compound, symmetry, system, theory, remark, defect formation enthalpy ΔHf [eV]
BaCo2P2O8, R-3, "neutral P-on-Co antisite, 52-atom cell, from the pure elements", DFT (PBEsol), -, 1.4
Ta3GaC2, P63/mmc, "neutral Ta vacancy (3-fold site), 48-atom cell, from the pure elements", r2SCAN+SOC, doubtful: it includes the strain energy of another functional's geometry, 3.1